First-principles data

Formula & System & Theory & Largest wavenumber from the one-atom partial Hessian (rest of the lattice frozen) [cm⁻¹] & Second-highest vibrational wavenumber from the single-atom partial Hessian (all other atoms frozen) [cm⁻¹] & Einstein wavenumber along the softest principal axis (all other atoms fixed) [cm⁻¹] \\
\hline
alpha-quartz silicon dioxide & Mg_Si–H_i, charge -1, C1 symmetry, atom: the defect's H, with 1 O as neighbours & r²SCAN & 3380 & 989 & 544 \\